Calculated properties

Hg2NiPd [P4/mmm] by PET-OMat-S (machine-learned potential) → volume per atom 17 A^3/atom
CoHfNbSi2 [C2/m] by HSE06 → computed band gap 0.0 eV
Ge4Hf3Sb4Sc [Amm2] by r2SCAN → ρ_calc 9.021 g cm⁻³, average nearest-neighbor distance ⟨d_NN⟩ 2.832 Å
Lu6Se5 [C2/m], -0.8% biaxial strain in the (001) plane by HSE06 → density of electronic states g(E) within roughly 0.4 eV on either side of the Fermi level 0.451 states/eV per atom
Al4CoNi [P3m1] by PBEsol → reflectivity at 589 nm 60.48 %, index of refraction at 589 nm 2.721, imaginary refractive index (589 nm) 3.701, index of refraction at 193 nm 0.711, imaginary refractive index (193 nm) 2.237
NbNi2 [Immm] by SOGGA → compression modulus 224 GPa
Co7Pt [P-6m2] by PBEsol → volume per atom 11 A^3/atom
SnW3 [Pm-3n] by r²SCAN+SOC → volume per atom 17 A^3/atom